At the r²SCAN+rVV10 level, C10H16O4 (P21) shows a H–O nearest-neighbor distance of 0.98 Å, a C–H nearest-neighbor distance of 1.09 Å and a C–O nearest-neighbor distance of 1.22 Å.
At the r2SCAN level, CaPt2Si (Pnma) shows an imaginary part of the interband dielectric function at 0.5 eV of 39, an imaginary part of the interband dielectric function at 0.75 eV of 35, an imaginary part of the interband dielectric function at 1 eV of 26, an imaginary part of the interband dielectric function at 1.25 eV of 20, an imaginary part of the interband dielectric function at 1.5 eV of 20 and an imaginary part of the interband dielectric function at 2 eV of 15.
According to r2SCAN, ZnAuSc₂ (P4/mmm) has an average QTAIM atomic volume of Sc of 11.6 Å^3, an average QTAIM atomic volume of Au of 28.4 Å^3 and an average QTAIM atomic volume of Zn of 23.8 Å^3.
According to r2SCAN, Cd₂AgK₃F₉ (P3̄m1) has a Cd–F nearest-neighbor distance of 2.18 Å, an Ag–F nearest-neighbor distance of 2.19 Å and a K–F nearest-neighbor distance of 2.98 Å.
At the r²SCAN+rVV10 level, AuAgLi₂I₄ (I4̄2m) shows an E_hull of 71 meV/atom, a cohesive energy of 2.70 eV/atom, a crystallographic density D_x of 5.24 g/cm^3 and a spin-orbit-corrected formation energy per atom of -0.670 eV/atom.
According to r2SCAN, CoRhAs (P4/nmm) has a 11 component of the elastic stiffness tensor in Voigt notation of 271 GPa, a 12 component of the elastic stiffness tensor in Voigt notation of 145 GPa, a 13 component of the elastic stiffness tensor in Voigt notation of 155 GPa, a 33 component of the elastic stiffness tensor in Voigt notation of 377 GPa, a 44 component of the elastic stiffness tensor in Voigt notation of 62.1 GPa and a 66 component of the elastic stiffness tensor in Voigt notation of 91.7 GPa.
At the r2SCAN level, Al₄Ni₂LaCa (Amm2) shows a Ni–Al nearest-neighbor distance of 2.45 Å, a Ca–Ni nearest-neighbor distance of 2.90 Å and a La–Ni nearest-neighbor distance of 2.93 Å.
According to r2SCAN, CuDyS₂ (Pnma) has an electron band mass of 0.82 m0.